First-principles data

V₅B₂Ge in I4/mcm, neutral O at an interstitial site (Oᵢ), 32-atom cell, from the pure elements / SOGGA11 (remark: doubtful: it includes the strain energy of another functional's geometry) / formation enthalpy -1.7 eV
Ag₂GaAl₆ in C2/m, neutral Ga-on-Al antisite (GaAl) (next to 4 Ag, 7 Al and 1 Ga), 27-atom cell, from the pure elements / HSE06 hybrid DFT (remark: doubtful: it includes the strain energy of another functional's geometry) / formation enthalpy 0.0 eV
Y₃RhPd₂In₂Sn in Cm, neutral Sn-on-In antisite (SnIn), 27-atom cell, from the pure elements / HSE06 hybrid DFT (remark: doubtful: it includes the strain energy of another functional's geometry) / formation enthalpy -0.5 eV
LaCu₂BiO₂Te₂ in P4mm, neutral vacancy on the Te sublattice (VTe) (site 2 of 2), 32-atom cell, from the pure elements / HSE06 hybrid DFT (remark: doubtful: it includes the strain energy of another functional's geometry) / formation enthalpy 2.9 eV
TaMoCo5Al in Amm2, neutral H interstitial, 32-atom cell, from the pure elements / HSE06 hybrid DFT (remark: doubtful: it includes the strain energy of another functional's geometry) / formation enthalpy -8.8 eV
SnPtS₃Se in C2/m, neutral S-on-Se antisite (SSe), 48-atom cell, from the pure elements / optB88-vdW (remark: doubtful: it includes the strain energy of another functional's geometry) / formation enthalpy -0.2 eV
Zr₃Co₈Ni in Cm, neutral vacancy on the Zr sublattice (VZr) (next to 12 Co and 4 Zr), 36-atom cell, from the pure elements / DFT (PBEsol) (remark: doubtful: it relaxed to a cell whose proportions differ from the given one's by over 8%) / formation enthalpy 3.1 eV
Zr4GeP2 in P21/m, neutral P vacancy, 28-atom cell, from the pure elements / PET-MAD-S 1.6 (machine-learned potential) / formation enthalpy 4.0 eV
Ge₅Si₇ in P2, neutral vacancy on the Si sublattice (VSi) (site 2 of 5), 48-atom cell, Ge-rich / HSE06 hybrid DFT (remark: doubtful: it includes the strain energy of another functional's geometry) / formation enthalpy 3.8 eV
VMo₃Ga₂C₂ in P3m1, neutral C-on-Ga antisite (C(Ga)) (next to 6 Ga and 6 Mo), 32-atom cell, from the pure elements / HSE06 hybrid DFT (remark: doubtful: it includes the strain energy of another functional's geometry) / formation enthalpy 3.7 eV
calcium diselenite in C2/c, neutral Cu at an interstitial site (Cuᵢ), 32-atom cell, from the pure elements / DFT (PBEsol) / formation enthalpy 1.8 eV
MnFe₂Ni in I4/mmm, neutral vacancy on the Ni sublattice (VNi), 36-atom cell, from the pure elements / DFT (PBEsol) (remark: doubtful) / formation enthalpy 3.6 eV
Ba₂Pt₆BSb in R3̄m, neutral interstitial Ba (Baᵢ), 30-atom cell, from the pure elements / r2SCAN meta-GGA / formation enthalpy 1.2 eV
RbAg3Te2 in P-3m1, neutral Ag vacancy, 36-atom cell, from the pure elements / SevenNet-0 (machine-learned potential) / formation enthalpy 0.7 eV
TaNbC2 in P-1, neutral C vacancy (site 1 of 5), 32-atom cell, from the pure elements / HSE06 hybrid DFT (remark: doubtful: it includes the strain energy of another functional's geometry) / formation enthalpy 0.4 eV
Ca₂Ni₃GaGe₄ in P4̄m2, neutral vacancy on the Ni sublattice (VNi) (5-fold site), 30-atom cell, from the pure elements / HSE06 hybrid DFT (remark: doubtful: it includes the strain energy of another functional's geometry) / formation enthalpy 1.2 eV
Hf₂ZrN₄ in Cmcm, neutral vacancy on the N sublattice (VN) (next to 3 Hf and 2 Zr), 42-atom cell, from the pure elements / DFT (PBEsol) / formation enthalpy 2.7 eV
GeSi₁₃ in P1, neutral Ge-on-Si antisite (GeSi) (site 7 of 7), 42-atom cell, Ge-rich / HSE06 hybrid DFT (remark: doubtful: it includes the strain energy of another functional's geometry) / formation enthalpy 0.0 eV
WMoGeSi₃ in P4/mmm, neutral vacancy on the Si sublattice (VSi) (next to 1 Mo, 5 Si and 4 W), 48-atom cell, from the pure elements / PET-OMAD-S (machine-learned potential) / formation enthalpy 2.5 eV
Sr₂CaWN₄ in Pmn2₁, neutral vacancy on the N sublattice (VN) (site 1 of 3), 32-atom cell, from the pure elements / r²SCAN+rVV10 (remark: doubtful: it includes the strain energy of another functional's geometry) / formation enthalpy 3.3 eV
MgLa2Sn8 in P4/mmm, neutral Sn vacancy (site 2 of 3), 33-atom cell, from the pure elements / r2SCAN meta-GGA (remark: doubtful) / formation enthalpy 0.6 eV
RuRh3Co2Al6 in P4/mmm, neutral Co vacancy, 48-atom cell, from the pure elements / DFT (PBEsol) / formation enthalpy 1.5 eV
In8Se7S in P3m1, neutral S-on-Se antisite (site 7 of 7), 48-atom cell, from the pure elements / HSE06+D3(BJ) (remark: doubtful: it includes the strain energy of another functional's geometry) / formation enthalpy -0.2 eV
Bi2S3 in P-1, neutral S vacancy (2-fold site), 30-atom cell, Bi-rich / r²SCAN+D3(BJ) / formation enthalpy 1.0 eV
InAl₂Sb₃ in Pm, neutral vacancy on the In sublattice (VIn) (site 1 of 2), 24-atom cell, from the pure elements / DFT (PBEsol) / formation enthalpy 2.2 eV
GaAlBN₃ in Cc, neutral B-on-Al antisite (BAl), 36-atom cell, from the pure elements / r2SCAN meta-GGA / formation enthalpy 1.8 eV
LaAuGa₂ in R3̄m, neutral La-on-Au antisite (LaAu), 32-atom cell, from the pure elements / PET-MAD-S 1.6 (machine-learned potential) / formation enthalpy 2.0 eV
Fe2PtPdNi4 in P4/mmm, neutral Pt vacancy, 32-atom cell, from the pure elements / PET-OMat-S (machine-learned potential) / formation enthalpy 2.3 eV
Ta₂Ti₃C₅ in R3̄m, neutral vacancy on the C sublattice (VC) (next to 6 Ti), 40-atom cell, from the pure elements / r²SCAN+SOC (remark: doubtful: it includes the strain energy of another functional's geometry) / formation enthalpy 1.1 eV
HfTiSe₂Te₂ in P3̄m1, neutral Se-on-Te antisite (SeTe), 54-atom cell, from the pure elements / HSE06+D3(BJ) (remark: doubtful: it includes the strain energy of another functional's geometry) / formation enthalpy -0.7 eV
HfPtPd₂Te₈ in P3m1, neutral vacancy on the Te sublattice (VTe) (site 1 of 8), 36-atom cell, from the pure elements / r2SCAN meta-GGA / formation enthalpy 1.0 eV
LaPd₈Cu₄ in C2/m, neutral vacancy on the Pd sublattice (VPd) (14-fold site), 26-atom cell, from the pure elements / rev-vdW-DF2 (remark: doubtful: it includes the strain energy of another functional's geometry) / formation enthalpy 1.4 eV